First-principles data

| crystal | symmetry | case | theory | remark | result |
|---|---|---|---|---|---|
| Rh | Fm-3m | solute Al on the (111) surface, unreconstructed, with the B step (close-packed, with a triangular microfacet), on the vicinal (332) surface with terraces 12.3 Å wide, one Al per 8.0 Å of step, with Al as an adatom on the terrace, in an hcp hollow | DFT (PBEsol) | - | perpendicular distance d⊥ above the bulk-terminated terrace 1.75 angstrom; shortest Al-Rh interatomic distance 2.41 angstrom |
| HCO adsorbed on Mo(321) precovered with 1.2 C6H6 per nm² | - | 1.67 nm² cell | rev-vdW-DF2 | - | minimum adsorbate–surface C–Mo distance 2.12 angstrom; minimum adsorbate–surface O–Mo distance 2.09 angstrom; carbon–hydrogen bond length in the adsorbate 1.10 angstrom; carbon–oxygen bond length in the adsorbate 1.44 angstrom |
| Ta(HI)NI3/ε-TaN(10-11) (N-terminated surface) | - | - | rev-vdW-DF2 | some starts fell apart, so it may be short-lived | minimum adsorbate–surface Ta–N distance 2.05 angstrom |
| amorphous In-Zn oxide (In:Zn = 5:1) | - | O atom (bonded to 3 In; 2.75 Å from the defect) at interstitial H (charge -1; as a hydroxyl; nearest metals Zn at 2.6 Å, In at 2.6 Å, In at 2.7 Å, In at 2.8 Å and In at 2.8 Å) | HSE06 on r²SCAN geometries | such values missed their lab check; a learned potential made the glass; it may ionize in a larger cell; metals trap two of the electrons, and in HSE06 such forms are almost never as stable as charge +1; includes a lasting rearrangement of the glass | oxygen-17 quadrupolar coupling C_Q 4.41 MHz |
| the gas-phase ligand exchange BBr3 + BCl3 → BBr2Cl + BBrCl2 | - | - | PBE0-D3(BJ)//ωB97X-D3(BJ) | not checked against measurements | 298 K reaction enthalpy 0.5 kJ mol⁻¹ |
| Ni3Si | Pm-3m, no. 221 | Y_{Ni} center | optB86b-vdW on r²SCAN geometries | not checked against measurements | defect formation energy of dissolved Y, chemical potentials fixed by bulk Y and bulk Ni 1.94 eV |
| 4H-SiC | P6_3mc, no. 186 | P_{Si}-Ti_{Si}, 4H polytype, charge 0, spin 1/2, on the quasi-cubic site of Si and the quasi-cubic site of Si, about C1 symmetry, nucleus: Ti with 4 C at 2.02 to 2.11 Å, part of the defect and with the most spin | DD-PBE0 on HSE06 geometries | transition-metal guests' couplings missed their lab check; much of the isotropic part may be the PAW potential's error; the orbital term is left out, and may be large | ⁴⁷Ti isotropic hyperfine coupling constant 24.4 MHz |
| hydroxylated anatase TiO2(001), with 4.7 terminal OH per nm² | - | surface Ti atom (bonded to 5 O, and to O of the adsorbate; 1.6 Å below the adsorbate-free surface's top heavy atom) beside intact adsorbed H2O2, coverage 0.78 per nm² | HSE06 ΔSCF on r²SCAN+rVV10 geometries | the real surface's full reconstruction is left out; less sure for a transition metal in a compound | Ti 2p3/2 binding energy shift relative to the substrate peak -0.06 eV |
| Si-O bond breaking by OH⁻ in the water-solvated Si(CH3)(OH)2-OSiH3 cluster model of a low-permittivity organosilicate | - | associative path, 1 extra explicit water, 1 M etchant | DLPNO-CCSD(T)/CBS//B3LYP-D4 plus ωB97M-V/SMD solvation | this method missed its lab check; with so few waters the barrier may be far off | overall free-energy barrier ΔG‡ (25 °C, largest climb from the reactants or any earlier minimum) 56.0 kJ mol⁻¹; log10 of the Eyring rate constant per bond (s⁻¹) at 25 °C and 1 M etchant 3.0 |
| monoclinic HfO2 | P21/c | Se on O's site, threefold O site, neutral, Se relaxed off the site, 1e20 defects/cm³, averaged over directions | HSE06 (partly with r²SCAN force constants) + T-matrix and Boltzmann transport | the same calculation in r2SCAN missed its lab check; the host's anharmonic force constants fit less well than usual | κL (300 K, defect mass perturbation only) 12.5 W/mK; lattice thermal conductivity at 300 K with defect scattering from force-constant changes only 10.5 W/mK |
| a-In–Ga–Zn–O with cation ratio In:Ga:Zn = 3:1:2 | - | nearest metal to an H on metal at an O vacancy holding one H (charge -1; with two electrons trapped on metals) | LAK ΔSCF on r²SCAN geometries | not checked against measurements; a learned potential made the glass; most sites may ionize in a larger cell; most sites are probably less stable than at charge +1 | 1σ spread of the Ga 2p core-level binding-energy shift over 4 sites where that atom is Ga 0.34 eV; 1σ spread of the Zn 2p core-level binding-energy shift over 9 sites where that atom is Zn 0.29 eV |
| BCl3 adsorbed on the bare a-Al2O3 surface (a = amorphous) | - | coverage 0.90 per nm², reacted: split into BCl2 (on Al and O) and Cl (on Al), 1 B-Cl bond opened | r²SCAN+rVV10 | not checked against measurements; one small patch, and a learned potential made the glass; other products may be lower | reactive adsorption energy E_ads vs. gas-phase adsorbate (more negative = stronger binding) -3.24 eV |